Simulation summary

## orthorhombic Ta₂Mo₃Co₃ (Amm2)
GGA-PBE results
density: 11.83 g/cm³
mean distance to the nearest neighbour: 2.580 Å
lattice constant a: 4.379 Å
lattice constant b: 5.211 Å
lattice constant c: 10.17 Å
mean distance from the Ta site to its 12 nearest neighbours: 2.773 Å

## tetragonal AuAgMg₂ (P4/mmm)
GGA-PBEsol results
density: 8.420 g/cm³
mean distance to the nearest neighbour: 2.830 Å
lattice constant a: 4.567 Å
lattice constant c: 3.341 Å
mean distance from the Mg site to its 12 nearest neighbours: 2.963 Å

## Y4SbO4Cl (C2/m)
GGA-PBE results
density: 5.022 g/cm³
mean distance to the nearest neighbour: 2.412 Å
lattice constant a: 13.59 Å
lattice constant b: 3.920 Å
lattice constant c: 7.877 Å
β of the conventional cell: 114.6 °

## tetragonal Sr₂HfSnO₆ (P4/mcc)
r²SCAN results
density: 7.017 g/cm³
mean distance to the nearest neighbour: 2.171 Å
lattice constant a: 5.707 Å
lattice constant c: 8.260 Å

## hexagonal BeCrN₂ (P6₃/mmc)
GGA-PBEsol results
density: 5.275 g/cm³
mean distance to the nearest neighbour: 1.902 Å
lattice constant a: 2.625 Å
lattice constant c: 9.394 Å
mean distance from the Cr site to its 6 nearest neighbours: 1.948 Å

## beta-silicon carbide, ε_[110] = +2%, uniaxial
GGA-PBEsol results
density: 3.172 g/cm³
mean distance to the nearest neighbour: 1.889 Å
shortest distance from C to its first shell of neighbours: 1.889 Å
longest distance from C to its first shell of neighbours: 1.904 Å
mean transverse strain: -0.317 %
experiment: unstrained SiC (β (3C), F-43m): density 3.21 g/cm³ (293 K)

## tetragonal GdFeInO₄ (I4mm)
GGA-PBEsol results
density: 7.611 g/cm³
mean distance to the nearest neighbour: 2.070 Å
lattice constant a: 3.817 Å
lattice constant c: 11.74 Å
mean distance from the Fe site to its 4 nearest neighbours: 1.909 Å

## orthorhombic RhFe (Cmmm)
DFT-LDA results
density: 10.59 g/cm³
mean distance to the nearest neighbour: 2.507 Å
lattice constant a: 2.713 Å
lattice constant b: 4.352 Å
lattice constant c: 4.216 Å
mean distance from the Rh site to its 14 nearest neighbours: 2.702 Å